Simulation summary

We ran r2SCAN+rVV10 on Sc₃Te₂S₂ in C2/m and found that its heat of formation is -1.81 eV/atom. When a neutral O monovacancy in rutile (TiO₂) is calculated with r2SCAN+U, the M_tot(with vacancy) − M_tot(pristine) is 2 μB. We ran DFT (r2SCAN) on the (110) surface of CaLaMgTaO6 in Pc and found that its E_surf is 1.45 J/m^2. We ran DFT (r2SCAN) on Zr₆ON₅ in P6₃/mcm and found that its heat of formation is -1.90 eV/atom. We ran DFT (LDA) on L12 Pd₃Sn and found that its net spin moment is 0.00 μ_B/atom. We ran hybrid DFT (HSE06) on Mg₃CdO₄ in P-43m and found that its calculated smallest direct band-gap energy E_g,dir is 3.69 eV and its calculated band gap including spin-orbit coupling is 3.62 eV. We ran hybrid DFT (HSE06) on K2S in P63/mmc and found that its calculated band gap is 3.24 eV. When Sn₂GeO₆ in P4₂/mnm is calculated with hybrid DFT (HSE06), the calculated smallest direct band-gap energy E_g,dir is 2.94 eV.